ωB97M-V//r2SCAN+rVV10 run on amorphous Si₃N₄ slab terminated by F (4.3 per nm²) and NH (4.3 per nm²), inhibitor layer of butanethiol (bound by BuSH → C4H9S* + H*, opening a bond of the surface), 1.16 nm² cell (remark: r2SCAN+rVV10 missed its lab check on layers' densities and losses; one patch of a glass that a learned potential made; sensitive to the site; the slab has a lower form; this layer may not form) finished: saturation coverage (until sites run out or further molecules gain over 1.1 eV less than the first) = 1.7 molecules per nm²
r2SCAN+rVV10 run on amorphous HfO₂ surface with an OH density of 6.7 nm⁻², inhibitor layer of bis(dimethylamino)dimethylsilane (bound by SiMe2(NMe2)2 + H* → SiC4H12N* + C2H7N), 1.19 nm² cell (remark: this method missed its lab check on layers' densities and losses; one patch of a glass that a learned potential made; sensitive to the site; the full layer is bonded otherwise than a lone molecule) finished: saturation coverage (until sites run out or further molecules gain over 0.6 eV less than the first) = 1.7 molecules per nm²
optB88-vdW//r2SCAN+rVV10 run on clean W(110) surface, inhibitor layer of ethanol (bound by EtOH → C2H5O* + ½ H2), 1.48 nm² cell (remark: r2SCAN+rVV10 missed its lab check on layers' densities and losses) finished: saturation coverage (until sites run out or further molecules gain over 1.2 eV less than the first) = 6.7 molecules per nm²
optB88-vdW//r2SCAN+rVV10 run on amorphous Al₂O₃ surface with an OH density of 7.2 nm⁻², inhibitor layer of chlorotrimethylsilane (bound by SiMe3Cl + H* → SiC3H9* + HCl), 1.11 nm² cell (remark: r2SCAN+rVV10 missed its lab check on layers' densities and losses; one patch of a glass that a learned potential made; the slab has a lower form) finished: saturation coverage (until sites run out or further molecules gain over 0.5 eV less than the first) = 2.7 molecules per nm²
optB88-vdW//r2SCAN+rVV10 run on clean Co(0001) surface, inhibitor layer of butanal (bound by butanal → C4H7O* + ½ H2), 1.47 nm² cell (remark: r2SCAN+rVV10 missed its lab check on layers' densities and losses) finished: saturation coverage (until sites run out or further molecules gain over 0.6 eV less than the first) = 6.1 molecules per nm²
HSE06-D3(BJ)//r2SCAN+rVV10 run on amorphous SiO₂ surface with an OH density of 4.1 nm⁻², inhibitor layer of 3-hexyne (bound by hexyne + H* → C6H11*), 1.45 nm² cell (remark: r2SCAN+rVV10 missed its lab check on layers' densities and losses; one patch of a glass that a learned potential made; the slab has a lower form; this layer may not form) finished: saturation coverage (until sites run out or further molecules gain over 0.7 eV less than the first) = 3.4 molecules per nm²
optB88-vdW//r2SCAN+rVV10 run on amorphous TiO2 with 4.1 OH per nm², inhibitor layer of pyridine (bound by pyridine + H* → C5H6N*), 1.46 nm² cell (remark: r2SCAN+rVV10 missed its lab check on layers' densities and losses; one more molecule would fit; one patch of a glass that a learned potential made) finished: saturation coverage (until sites run out or further molecules gain over 0.5 eV less than the first) = 1.4 molecules per nm²
rev-vdW-DF2//r2SCAN+rVV10 run on Cu₂O(100) with 5.6 bridging OH/nm² (model of native copper oxide), inhibitor layer of butanal (bound by butanal → C4H8O*), 1.43 nm² cell (remark: r2SCAN+rVV10 missed its lab check on layers' densities and losses; sensitive to the site; this layer may not form) finished: saturation coverage (until sites run out or further molecules gain over 0.5 eV less than the first) = 5.6 molecules per nm²
r2SCAN+rVV10 run on clean Cu(111) surface, inhibitor layer of imidazole (bound by imidazole → C3H3N2* + ½ H2), 1.48 nm² cell (remark: this method missed its lab check on layers' densities and losses) finished: saturation coverage (until sites run out or further molecules gain over 0.5 eV less than the first) = 6.1 molecules per nm²
rev-vdW-DF2//r2SCAN+rVV10 run on clean C54-TiSi₂(001) surface, inhibitor layer of butanethiol (bound by BuSH → C4H9S* + H*), 1.57 nm² cell (remark: r2SCAN+rVV10 missed its lab check on layers' densities and losses; the slab has a lower form) finished: saturation coverage (until sites run out or further molecules gain over 1.4 eV less than the first) = 5.1 molecules per nm²
optB88-vdW//r2SCAN+rVV10 run on Si(100)-2×1:Cl, with a single Cl on every dimer atom, inhibitor layer of aniline (bound by aniline + Cl* → C6H6N* + HCl), 1.18 nm² cell (remark: r2SCAN+rVV10 missed its lab check on layers' densities and losses; this layer may not form) finished: saturation coverage (until sites run out or further molecules gain over 0.5 eV less than the first) = 3.4 molecules per nm²
optB88-vdW//r2SCAN+rVV10 run on clean Ru(0001) surface, inhibitor layer of butyl(dimethylamino)dimethylsilane (bound by SiMe2(nBu)(NMe2) → SiC8H20N* + ½ H2), 1.57 nm² cell (remark: r2SCAN+rVV10 missed its lab check on layers' densities and losses) finished: saturation coverage (until sites run out or further molecules gain over 1.4 eV less than the first) = 1.9 molecules per nm²
rev-vdW-DF2//r2SCAN+rVV10 run on disordered RuO₂ layer on Ru(0001), with 3.8 OH per nm² (a model of ruthenium's native oxide), inhibitor layer of butanethiol (bound by BuSH + OH* → C4H9S* + H2O), 1.57 nm² cell (remark: r2SCAN+rVV10 missed its lab check on layers' densities and losses; its electronic state is in doubt; one patch of a glass that a learned potential made; sensitive to the site) finished: saturation coverage (until sites run out or further molecules gain over 1.0 eV less than the first) = 3.8 molecules per nm²
r2SCAN+rVV10 run on clean (100)-oriented TiN surface, inhibitor layer of 1,2,4-triazole (bound by triazole → C2H2N3* + ½ H2), 1.78 nm² cell (remark: this method missed its lab check on layers' densities and losses) finished: saturation coverage (until sites run out or further molecules gain over 1.2 eV less than the first) = 5.6 molecules per nm²
HSE06-D3(BJ)//r2SCAN+rVV10 run on amorphous Ta2O5 with 4.7 OH per nm², inhibitor layer of butanethiol (bound by BuSH + OH* → C4H9S* + H2O), 1.27 nm² cell (remark: r2SCAN+rVV10 missed its lab check on layers' densities and losses; one patch of a glass that a learned potential made; the full layer is unfavourable at 200 °C and 100 Pa; the slab has a lower form) finished: saturation coverage (until sites run out or further molecules gain over 0.6 eV less than the first) = 3.1 molecules per nm²
optB88-vdW//r2SCAN+rVV10 run on clean Mo(110) surface, inhibitor layer of chlorotrimethylsilane (bound by SiMe3Cl → SiC3H9* + Cl*), 1.54 nm² cell (remark: r2SCAN+rVV10 missed its lab check on layers' densities and losses; its electronic state is in doubt) finished: saturation coverage (until sites run out or further molecules gain over 0.7 eV less than the first) = 2.0 molecules per nm²
r2SCAN+rVV10 run on amorphous MoO₃ with an OH density of 4.1 nm⁻², as a model of native Mo oxide, inhibitor layer of 3-hexyne (bound by hexyne + H* → C6H11*), 1.46 nm² cell (remark: this method missed its lab check on layers' densities and losses; one patch of a glass that a learned potential made) finished: saturation coverage (until sites run out or further molecules gain over 0.6 eV less than the first) = 2.7 molecules per nm²
r2SCAN+rVV10 run on clean CoSi₂(111) terminated by a Si-Co-Si trilayer, inhibitor layer of butanethiol (bound by BuSH → C4H9S* + H*), 1.10 nm² cell (remark: this method missed its lab check on layers' densities and losses) finished: saturation coverage (until sites run out or further molecules gain over 1.1 eV less than the first) = 3.6 molecules per nm²
rev-vdW-DF2//r2SCAN+rVV10 run on clean Ir(111) surface, inhibitor layer of aniline (bound by aniline → aniline*), 1.59 nm² cell (remark: r2SCAN+rVV10 missed its lab check on layers' densities and losses; one more molecule would fit) finished: saturation coverage (until sites run out or further molecules gain over 1.1 eV less than the first) = 1.3 molecules per nm²